{"formula": "RuCoNi2Si8", "sg": "No. 166", "case": "under 9 GPa", "xc": "HSE06", "electronic density of states near the Fermi level (within about 0.4 eV) [states/eV per atom]": 0.195}